Computed values

Formula & Case & Method & new H-As bond length in the product [Å] & new S-Ga bond length in the product [Å] \\
\hline
otherwise adsorbate-free β2(2×4) GaAs(001) & reaction SH* → S* + H* (decomposition of an adsorbed fragment; the group's H moves to a surface As atom that is three or more bonds from its site, and its S atom bonds to a surface Ga atom that is two bonds from its site) at a threefold atom at the trench's edge and the dimer atom that it bears (Ga-SH and As-H), surface cell area 2.55 nm² & r2SCAN+rVV10 & 1.51 & 2.37 \\